{"formula": "amorphous SiO2 with 4.1 OH per nm²", "case": "reaction [C4H12NSi]* + Ru(C6H6)(chd) → [C4H12NSi]Ru(C6H6)* + chd (Ru(C6H6)(chd) = (benzene)(1,3-cyclohexadiene)ruthenium) at a full inhibitor layer of bis(dimethylamino)dimethylsilane (bound by SiMe2(NMe2)2 + H* → SiC4H12N* + C2H7N; 2.1 per nm²), less one molecule per cell,, 1.45 nm² cell, gas at 10 Pa", "xc": "transition-state theory on rev-vdW-DF2//r2SCAN+rVV10", "remark": "not checked against measurements; a spectator ligand has slipped on or left its metal; an unconfirmed saddle; one patch of a glass that a learned potential made; the reference layer relaxed to a lower form; the slab has a lower form; with estimated vibrations", "log10 of the rate constant from the adsorbed state in s⁻¹ at 250 °C": -12.7}